First-principles data

| Compound | Case | Theory | Remark | log10 of the net rate per site in s⁻¹ at 150 °C, ignoring competing reactions | log10 of the net rate per site in s⁻¹ at 250 °C, ignoring competing reactions | log10 of the net rate per site in s⁻¹ at 350 °C, ignoring competing reactions | log10 of the net rate per site in s⁻¹ at 450 °C, ignoring competing reactions |
|---|---|---|---|---|---|---|---|
| OH-terminated amorphous HfO2 (6.7 OH nm⁻²) | reaction O-H* + MoCl5 → O-MoCl4* + HCl, 10 Pa gas pressure, 1.19 nm² cell | transition-state theory on rev-vdW-DF2//r²SCAN+rVV10 | this method missed its lab check on sticking probabilities; includes a rearrangement of the surface; one patch of a glass that a learned potential made; other bonds change too; the saddle may be that of another motion; with estimated vibrations | 2.8 | 4.0 | 4.1 | 4.1 |